Computed values

According to r2SCAN, orthorhombic BaMg10Zn2 (Fmmm, #69) has a Ba 5d partial density of states at the Fermi level per eV per Ba atom of 1.09 and a Zn 3d partial density of states at the Fermi level per eV per Zn atom of 0.004. According to r2SCAN, tetragonal CeNiB4 (I4/mmm, #139) has a Ce 5d partial density of states at the Fermi level per eV per Ce atom of 0.53, a Ce 4f partial density of states at the Fermi level per eV per Ce atom of 1.92, a Ni 3d partial density of states at the Fermi level per eV per Ni atom of 0.92 and a B 2p partial density of states at the Fermi level per eV per B atom of 0.17. At the r2SCAN level, tetragonal Dy2Cu2In (P4/mbm, #127) shows a Dy 5d partial density of states at the Fermi level per eV per Dy atom of 1.12, a Cu 3d partial density of states at the Fermi level per eV per Cu atom of 0.095, an In 5s partial density of states at the Fermi level per eV per In atom of 0.023 and an In 5p partial density of states at the Fermi level per eV per In atom of 0.54. According to r2SCAN, monoclinic Ag2Au8Sn (C2/m, #12) has an Ag 4d partial density of states at the Fermi level per eV per Ag atom of 0.047, an Au 5d partial density of states at the Fermi level per eV per Au atom of 0.077, a Sn 5s partial density of states at the Fermi level per eV per Sn atom of 0.093 and a Sn 5p partial density of states at the Fermi level per eV per Sn atom of 0.52. At the r2SCAN level, Cu8ZnAl2 (P-1) shows a Cu 3d partial density of states at the Fermi level per eV per Cu atom of 0.088, a Zn 3d partial density of states at the Fermi level per eV per Zn atom of 0.009 and an Al 3p partial density of states at the Fermi level per eV per Al atom of 0.43. According to r2SCAN+rVV10, rhombohedral CaYNi2 (R3m, #160) has a Ca 3d partial density of states at the Fermi level per eV per Ca atom of 0.34, an Y 4d partial density of states at the Fermi level per eV per Y atom of 0.60 and a Ni 3d partial density of states at the Fermi level per eV per Ni atom of 0.39. At the r2SCAN level, YSc3Pd8Sn4 (R-3m) shows an Y 4d partial density of states at the Fermi level per eV per Y atom of 0.50, a Sc 3d partial density of states at the Fermi level per eV per Sc atom of 0.59, a Pd 4d partial density of states at the Fermi level per eV per Pd atom of 0.24, a Sn 5s partial density of states at the Fermi level per eV per Sn atom of 0.035 and a Sn 5p partial density of states at the Fermi level per eV per Sn atom of 0.46. According to r2SCAN, monoclinic Ca2Mn2Si2C (C2/m, #12) has a Ca 3d partial density of states at the Fermi level per eV per Ca atom of 0.12, a Mn 3d partial density of states at the Fermi level per eV per Mn atom of 0.35, a Si 3p partial density of states at the Fermi level per eV per Si atom of 0.080 and a C 2p partial density of states at the Fermi level per eV per C atom of 0.090.